At the SevenNet-l3i5+D3(BJ) (machine-learned potential) level, a neutral Hg-on-Zn antisite (Hg_Zn) (site 3 of 4) in monoclinic Cd₃HgZn₄S₈ (space group Pm) (32-atom cell, from the pure elements) shows a formation energy of 1.21 eV.

According to DFT (r2SCAN), a neutral Ca-on-La antisite (Ca_La) in tetragonal CaLa₆Te₈ (space group I4/mmm) (30-atom cell, from the pure elements) has a formation energy of 0.02 eV.

At the r2SCAN+rVV10 level, a neutral B vacancy (V_B) (8-fold site) in orthorhombic Ti₃AlB₄ (space group Pmmm) (32-atom cell, from the pure elements) shows a formation energy of 3.02 eV.

According to DFT (PBEsol), a neutral Co-on-Fe antisite (Co_Fe) in cubic NbFeCo₄ (space group F4̄3m) (24-atom cell, from the pure elements) has a formation energy of 0.14 eV.

According to DFT (r2SCAN), a neutral C-on-As antisite (C_As) in hexagonal Ti₄C₂AsP (space group P6̄m2) (32-atom cell, from the pure elements) has a formation energy of 2.81 eV.

According to SevenNet-l3i5 (machine-learned potential), a neutral Ge-on-Pd antisite in PdNiGe (space group P4/nmm) (24-atom cell, from the pure elements) has a formation energy of 1.41 eV.

At the PET-OMAD-S (machine-learned potential) level, a neutral Sb-on-As antisite (Sb_As) (next to 3 Ga and 1 In) in monoclinic InGa₃As₃Sb (space group Pm) (32-atom cell, from the pure elements) shows a formation energy of 0.28 eV.

According to hybrid DFT (HSE06), a neutral Ga vacancy in InGaSSe (space group Pmn21) (32-atom cell, from the pure elements) (remark: doubtful: it includes the strain energy of another functional's geometry) has a formation energy of 3.76 eV.

At the DFT (PBEsol) level, a neutral Zr vacancy (13-fold site) in Zr6AuSn2 (space group P31m) (27-atom cell, from the pure elements) shows a formation energy of 3.12 eV.

At the SevenNet-0 (machine-learned potential) level, a neutral He interstitial in K6O2ClBr (space group Cmmm) (30-atom cell, from the pure elements) shows a formation energy of -0.71 eV.

At the DFT (r2SCAN) level, a neutral Mg vacancy in MgLaNi2Ga2 (space group P-3m1) (24-atom cell, from the pure elements) shows a formation energy of 1.95 eV.

According to PET-OMat-S (machine-learned potential), a neutral Cu vacancy (V_Cu) in tetragonal Co₃CuAl₂ (space group P4mm) (24-atom cell, from the pure elements) has a formation energy of 1.14 eV.